First-principles data

Formula	System	Method	Shortest distance from the molecule's F to the surface's Ti [angstrom]	Shortest distance from the molecule's O to the surface's Ti [angstrom]	Height of the precursor's Mo relative to the undisturbed layer's topmost non-H atom [angstrom]	Bader charge of the adsorbate [e]
bare TiN(100)	MoOF4 adsorbed on a full inhibitor layer of aniline (bound by aniline → C6H6N* + ½ H2; 4.5 per nm²), less one molecule per cell,, 1.78 nm² cell	r2SCAN+rVV10	1.92	1.83	-2.7	-1.44